{"formula": "Si dangling bond (backed by two Si and one O) with B in place of the Si near the interface of HfO2/SiO2 on Si(001)", "case": "0.5 Å into the silicon from its lower (001) interface with SiO2 (interface 4)", "xc": "r²SCAN", "remark": "one site in one model; shallow levels aren't counted", "Fermi-level-independent charge state within the band gap of Si [e]": 0.00}